bare β-Si3N4 (10-10) surface, Si atom (bonded to 4 Cl) of intact adsorbed SiCl4, adsorbate coverage of 0.76 per nm² by r²SCAN+rVV10 (remark: at best metastable, as a reacted form is lower) → shortest Si-Cl bond distance 1.98 Å, largest bond length d(Si–Cl) 2.14 Å, z coordinate relative to the highest non-hydrogen atom of the slab without adsorbate 3.5 Å